Simulation summary

Calculations on the (130) surface plane of Zn5In2Sn5N12 in Pc with r2SCAN+rVV10 (remark: may be polar) yield a surface energy σ of 1.70 J/m2.
With DFT-r2SCAN, we obtain for LiRh2O4 in P21/c a cell volume per atom of 10.3 Å3/atom.
With r2SCAN+rVV10, we obtain for Na3TaP2 in Ibam a formation energy from the elements of -0.50 eV/atom.
Calculations on ZnNi3O4 in Pm-3m with r2SCAN+U yield a formation energy from the elements of -1.32 eV/atom.